Simulation summary

r²SCAN gives Mg1 Pd1 Sc2 (P4/mmm, #123) an absolute value of eQV_zz/h at the magnesium nucleus of 2.53 MHz, a highest pure quadrupole resonance frequency of magnesium of 0.760 MHz, a palladium electric field gradient (V<sub>zz</sub>) of -3.39 ×10²¹ V/m², an EFG asymmetry parameter η at the Pd site of 0.00, an absolute value of eQV_zz/h at the palladium nucleus of 54.1 MHz and a highest pure quadrupole resonance frequency of palladium of 16.2 MHz.

r²SCAN gives In1 S4 Sn1 Zn1 (Imma, #74) an absolute value of eQV_zz/h at the indium nucleus of 21.1 MHz, a highest pure quadrupole resonance frequency of indium of 3.36 MHz, a tin electric field gradient (V<sub>zz</sub>) of 0.67 ×10²¹ V/m² and an EFG asymmetry parameter η at the Sn site of 0.05.

r²SCAN gives Au4 Cu1 Mg2 Sn1 (R-3m, #166) an absolute value of eQV_zz/h at the copper nucleus of 3.91 MHz, a highest pure quadrupole resonance frequency of copper of 1.96 MHz, a tin electric field gradient (V<sub>zz</sub>) of 5.35 ×10²¹ V/m² and an EFG asymmetry parameter η at the Sn site of 0.00.

r²SCAN+rVV10 gives Cs3 S3 Sb1 Se1 (R3c, #161) an absolute value of eQV_zz/h at the sulfur nucleus of 32.6 MHz and a highest pure quadrupole resonance frequency of sulfur of 16.3 MHz.

r²SCAN gives Ba2 Ge2 In3 (C2/m, #12) an absolute value of eQV_zz/h at the germanium nucleus of 28.1 MHz and a highest pure quadrupole resonance frequency of germanium of 4.55 MHz.

r²SCAN gives Ga1 La8 Zn2 (C2/m, #12) an absolute value of eQV_zz/h at the gallium nucleus of 7.12 MHz and a highest pure quadrupole resonance frequency of gallium of 3.56 MHz.

r²SCAN gives Y8CuZn2 (C2/m) an absolute value of eQV_zz/h at the zinc nucleus of 12.4 MHz and a highest pure quadrupole resonance frequency of zinc of 3.55 MHz.

r²SCAN gives Sc2HfAlN (P4/mmm) an absolute value of eQV_zz/h at the hafnium nucleus of 3810 MHz, a highest pure quadrupole resonance frequency of hafnium of 816 MHz, an aluminum electric field gradient (V<sub>zz</sub>) of -0.05 ×10²¹ V/m², an EFG asymmetry parameter η at the Al site of 0.00, an absolute value of eQV_zz/h at the aluminum nucleus of 0.189 MHz and a highest pure quadrupole resonance frequency of aluminum of 0.057 MHz.